A neutral missing S atom in La3SeS2 (P-3m1) (24-atom cell) was studied in r²SCAN, where its electronic DOS in a window of about ±0.4 eV centered on the Fermi energy equals 0.582 states/eV per atom.

Within r2SCAN+D3(BJ)-ATM, Bi incorporated on the Ca sublattice in CaTi2O4 (Cmcm) (1 in 6) is found to have an electronic DOS in a window of about ±0.4 eV centered on the Fermi energy of 0.430 states/eV per atom.

Li3Ag2Cu (Amm2) was studied in r²SCAN, where its electronic DOS in a window of about ±0.4 eV centered on the Fermi energy equals 0.293 states/eV per atom.

Within r²SCAN, Ga incorporated on the Si sublattice in V4SiSb2 (C2/c) (1 in 4) is found to have an electronic DOS in a window of about ±0.4 eV centered on the Fermi energy of 0.757 states/eV per atom.

Within r2SCAN+SOC, Ta2Nb5 (C2/m) is found to have an electronic DOS in a window of about ±0.4 eV centered on the Fermi energy of 1.302 states/eV per atom.

Within r2SCAN+SOC, La3CBi (Pm-3m) is found to have an electronic DOS in a window of about ±0.4 eV centered on the Fermi energy of 0.703 states/eV per atom.

Within PBEsol, a neutral missing Ni atom (site 4 of 5) in FeNi14Si (P4/mmm) (32-atom cell) is found to have an electronic DOS in a window of about ±0.4 eV centered on the Fermi energy of 1.303 states/eV per atom, a spin polarization near EF of -43.98 %, a total spin magnetic moment of the cell of 17.72 Bohr magnetons and a largest atomic spin magnetic moment of 2.800 Bohr magnetons.

Ni substituting for Co in MnCo2Ge (Fm-3m) (1 in 16) was studied in SCAN+rVV10, where its electronic DOS in a window of about ±0.4 eV centered on the Fermi energy equals 0.324 states/eV per atom, its spin polarization near EF equals 72.90 %, its total spin magnetic moment of the cell equals 41.04 Bohr magnetons and its largest atomic spin magnetic moment equals 3.283 Bohr magnetons.

Within HSE06, a neutral missing Au atom in AuAl7 (Fm-3m) (64-atom cell) is found to have an electronic DOS in a window of about ±0.4 eV centered on the Fermi energy of 0.305 states/eV per atom.

Cu2ZnAl2 (P2/c) was studied in HSE06, where its electronic DOS in a window of about ±0.4 eV centered on the Fermi energy equals 0.191 states/eV per atom.

Mo15Si2Sb10 (C2/m) (far pair) was studied in PBEsol, where its electronic DOS in a window of about ±0.4 eV centered on the Fermi energy equals 0.572 states/eV per atom and its pair interaction energy E_int (negative values indicate attraction) equals -0.094 eV.

Within HSE12s, Co incorporated on the Ti sublattice (6-fold site) in ε-titanium(II) oxide (1 in 18) (remark: doubtful: the cell isn't fully relaxed) is found to have an electronic DOS in a window of about ±0.4 eV centered on the Fermi energy of 0.113 states/eV per atom, a spin polarization near EF of 10.43 %, a total spin magnetic moment of the cell of 3.008 Bohr magnetons and a largest atomic spin magnetic moment of 1.961 Bohr magnetons.

Co2N (dicobalt nitride) (Pnnm) was studied in OFR2, where its electronic DOS in a window of about ±0.4 eV centered on the Fermi energy equals 0.922 states/eV per atom.

Within HSE12, Ni3CuAl4 (Pmmm) is found to have an electronic DOS in a window of about ±0.4 eV centered on the Fermi energy of 0.226 states/eV per atom.

Sc5CSe4 (I4/m) was studied in r2SCAN+rVV10, where its electronic DOS in a window of about ±0.4 eV centered on the Fermi energy equals 0.458 states/eV per atom.

A neutral Ga-on-Y antisite in YZn6Ga2 (P4/mmm) (36-atom cell) was studied in PBEsol, where its electronic DOS in a window of about ±0.4 eV centered on the Fermi energy equals 0.270 states/eV per atom.